Computed values

Calculations on gaseous ScH(tBu)2 (name: bis(tert-butyl)hydridoscandium) with ωB97M-V//ωB97X-D3(BJ) yield a Sc 3d AO contribution to the excess-electron MO (rearranged anion) of 47 %, a Sc 4s AO contribution to the excess-electron MO (rearranged anion) of 27 %, a weight of the added electron's orbital outside the occupied free-atom shells after rearrangement of the anion of 19 % and an RMS radius of the excess-electron orbital in the rearranged anion of 2.0 Å. With ωB97M-V//ωB97X-D3(BJ), we obtain for gaseous ScPhCl2 (name: dichloro(phenyl)scandium) a Sc 3d AO contribution to the excess-electron MO (rearranged anion) of 60 %, a Sc 4s AO contribution to the excess-electron MO (rearranged anion) of 24 %, a weight of the added electron's orbital outside the occupied free-atom shells after rearrangement of the anion of 16 % and an RMS radius of the excess-electron orbital in the rearranged anion of 1.6 Å.